Calculated properties

bilayer of α-In2Se3-type In2S3 (fourfold side up) on α-In2Se3-type In2S3 (fourfold side down) in AbBcA CaBbC stacking, atomic planes listed from the bottom, A/B/C for anions and a/b/c for cations
functional: HSE06-D3(BJ) on r2SCAN+rVV10 geometries
remark: not checked against measurements; sensitive to the layer spacing, which this method didn't relax
energy relative to AbBcA BcAaB stacking: 4.28 meV per unit cell